{"formula": "WRuCu2Al6", "sg": "Amm2, #38", "case": "(010)-oriented surface, 6.4 Å film", "xc": "SOGGA", "workfunction [eV]": 4.55}
{"formula": "Na2SeS", "sg": "P6_3mc, #186", "xc": "PBEsol", "cell volume per atom [Å^3/atom]": 23.1}
{"formula": "FePt6Cu", "sg": "Fm-3m, #225", "case": "Fe_{Cu}^{0}, 32-atom cell", "xc": "PBEsol+DMFT", "remark": "not the ground state", "largest screened d-shell local moment in the paramagnetic phase [μB]": 2.942, "maximum instantaneous local moment of a d shell [μB]": 3.074}
{"formula": "FrLi3S2", "sg": "P-3m1, #164", "xc": "HSE06", "calculated bandgap energy [eV]": 3.56}
{"formula": "Ti2Co", "case": "(001)-cut slab, about 10 Å thick ({100} on the underlying cubic axes), with Zr for the outermost Ti", "xc": "HSE12s", "magnetization M [Bohr magnetons per atom]": 0.57}
{"formula": "Ti4SnSiN2", "sg": "P-6m2, #187", "case": "As_{N}, 1 in 8", "xc": "r2SCAN", "substitution energy [eV]": 4.24}
{"formula": "BaPtGe3", "sg": "I4mm, #107", "xc": "PBEsol", "near-Fermi-level density of states (DOS, window half-width ≈ 0.4 eV) [states/eV per atom]": 0.333}
{"formula": "Sc6Zn5Sn", "case": "(010)-cut slab, about 7 Å thick ({110} on the underlying cubic axes)", "xc": "r2SCAN", "near-Fermi-level density of states (DOS, window half-width ≈ 0.2 eV) [states/eV per atom]": 0.907}
{"formula": "MgAgF4", "sg": "P2_1/c, #14", "case": "V_{Ag}^{0}, 24-atom cell, from the pure elements", "xc": "PBEsol", "E_f [eV]": 2.35}
{"formula": "Li2CaMgCl6", "sg": "R3, #146", "case": "Ag_{Mg}, 1 in 4", "xc": "HSE06", "calculated maximum gap around the Fermi energy [eV]": 5.152, "calculated gap between the highest occupied and lowest unoccupied levels [eV]": 0.937, "M_tot per cell [μB]": 1, "maximum local spin moment [μB]": 0.428}
{"formula": "Pd5Ag2Au", "sg": "Cmmm, #65", "xc": "r2SCAN", "theoretical density [g/cm^3]": 12.45, "average nearest-neighbor distance ⟨dNN⟩ [Å]": 2.800, "lattice constant a [Å]": 7.957, "unit cell dimension b [Å]": 7.982, "cell parameter along the c axis [Å]": 3.969, "mean nearest-neighbour (NN) distance of silver for a coordination number of 12 [Å]": 2.814}
{"formula": "wurtzite MgTe", "sg": "P63mc", "case": "As substituting for Mg, 1 in 18", "xc": "PBEsol", "calculated gap between the highest occupied and lowest unoccupied levels [eV]": 0.317}
{"formula": "Ba2Ag4Sn2SeS5Te2", "sg": "P1, #1", "xc": "SevenNet-l3i5+D3(BJ) (machine-learned potential)", "bulk modulus B0 [GPa]": 29}
{"formula": "MoPt5", "sg": "P-62m, #189", "case": "V_{Pt}^{0} (next to 2 Mo and 10 Pt), 36-atom cell", "xc": "r2SCAN", "near-Fermi-level density of states (DOS, window half-width ≈ 0.4 eV) [states/eV per atom]": 0.933}
{"formula": "KCaClBr2", "sg": "Cmcm", "xc": "PBEsol", "effective mass of electrons [m_0]": 0.74}
{"formula": "NaBa4B3N6", "sg": "Im-3m, #229", "case": "N_{i}^{0}, 28-atom cell, from the pure elements", "xc": "SevenNet-l3i5 (machine-learned potential)", "E_f [eV]": 1.85}
{"formula": "alpha-Ga4GeO8", "sg": "C2/m, #12", "case": "Pb_{Ga} (6-fold site), 1 in 8", "xc": "r2SCAN+rVV10", "calculated maximum gap around the Fermi energy [eV]": 1.691, "calculated gap between the highest occupied and lowest unoccupied levels [eV]": 0.000}
{"formula": "SrPdP", "sg": "I41md", "case": "(100) surface, 6.3 Å film", "xc": "MS1", "remark": "doubtful: it includes the strain energy of another functional's geometry", "surface energy σ [J m-2]": 1.05}
{"formula": "Heusler HfNi2Al", "sg": "Fm-3m, #225", "case": "(110)-oriented surface, 10.6 Å film", "xc": "HSE06", "near-Fermi-level density of states (DOS, window half-width ≈ 0.2 eV) [states/eV per atom]": 0.418}
{"formula": "AuSi7C8", "sg": "P1, #1", "case": "middle pair", "xc": "r2SCAN", "defect pairing energy (negative when pairing is favourable) [eV]": 0.017}
{"formula": "Hf3Zr2SSe9", "sg": "P3m1, #156", "xc": "r2SCAN+D3(BJ)", "lattice constant a [Å]": 3.753, "cell parameter along the c axis [Å]": 30.80}
{"formula": "O1-NiO2", "sg": "P-3m1", "case": "Co substituting for Ni, 1 in 9", "xc": "PBEsol", "remark": "doubtful: it includes the strain energy of another functional's geometry", "substitution energy [eV]": -0.42}
{"formula": "Rb2AgRhCl6", "sg": "Fm-3m", "xc": "PBEsol", "effective mass of electrons [m_0]": 0.41}
{"formula": "wurtzite-stannite Cu2HgGeS4", "case": "Bi_{Ge}, 1 in 4", "xc": "vdW-DF", "remark": "doubtful: it includes the strain energy of another functional's geometry", "substitution energy [eV]": 1.04}